Computed values

Ag-In-Sn compound AgIn2Sn2 (space group I4/mmm), +2% uniaxial strain along [110] by r2SCAN+rVV10 → DOS within ~0.2 eV of E_F 0.405 states/eV per atom
WC-type MoN (space group P-6m2) by optB88-vdW → DOS within ~0.2 eV of E_F 0.572 states/eV per atom, mean magnitude of the group velocity on the Fermi surface 5.999 10⁵ m/s, E − E(P63mc) 96.85 meV/atom
NiAg2Al5 (space group Pmm2), -2.4% biaxial strain in the (001) plane by DFT-r2SCAN → DOS within ~0.2 eV of E_F 0.377 states/eV per atom
Os (space group P63/mmc) by DFT-r2SCAN → DOS within ~0.2 eV of E_F 0.554 states/eV per atom, mean magnitude of the group velocity on the Fermi surface 8.213 10⁵ m/s